According to r2SCAN+rVV10, the reaction Si-H* + Mo(NMe2)4 → Si-NMe2* + MoH(NMe2)3 (Mo(NMe2)4 = tetrakis(dimethylamido)molybdenum) on Si(100)-(2×1), with one H on each dimer atom (1.18 nm² cell) (remark: this method missed its lab check on barriers; an electron probably moves on adsorption; from a constrained structure, not a true saddle) has an Ea from the adsorbed state of 1.00 eV.
According to RPBE//r2SCAN+rVV10, the reaction O-H* + SiMe3(NC4H8) → O-SiMe2(NC4H8)* + CH4 (first ligand exchange) on amorphous SiO2 with 4.1 OH per nm² (1.45 nm² cell) (remark: r2SCAN+rVV10 missed its lab check on barriers; a barrierless path may exist; one patch of a glass that a learned potential made; the reference surface relaxed to a lower form) has an activation barrier from the adsorbed state of 1.84 eV, a transition state energy with respect to the isolated reactants of 1.72 eV and a reverse barrier height with respect to the products in their adsorbed state of 2.76 eV.
According to PBE0-D3(BJ) on r2SCAN+rVV10 geometries, the reaction Al-O + H2 → Al-H + H-O of one molecule with one Al-O bond in Al2O3 glass (via the lowest-energy TS located among the bonds studied) (remark: barely checked against measurements; a learned potential made the glass; probably about 0.2 eV too low, to judge by coupled cluster on molecules; the search is unsure in glasses with a metal) has a barrier height from the molecule's lowest-energy configuration adjacent to the bond of 0.30 eV.
At the r2SCAN+rVV10 level, the reaction H* + H* → H2(g) (recombinative desorption) at an adatom and the nearest rest atom (Ge-H and Ge-H) on otherwise clean Si(111)-(2×2) with adatoms (1.54 nm² supercell) (remark: this method missed its lab check on barriers; its electronic state is in doubt) shows an activation energy of 1.79 eV and a reverse barrier height with respect to the products in their adsorbed state of 0.67 eV.